HSE06 on r2SCAN+rVV10 geometries gives a Pca2_1 Hf0.5Zr0.5O2 (011) slab in vacuum (6 cation layers) (P along c, Hf and Zr ordered on alternate planes, 1×2 in-plane supercell, transfer of 1 O²⁻ per 75 Å² from the negative side to the positive side) (remark: not checked against measurements; the k-mesh can miss a band edge) an ionisation energy of the positively polarised face of 6.88 eV, a VBM depth below the vacuum level of the negative polar face of 6.57 eV, an Eea (positively polarised face) of 1.95 eV, an electron affinity (negative polarization face) of 1.64 eV and a computed band gap (counting any surface states) of 4.93 eV.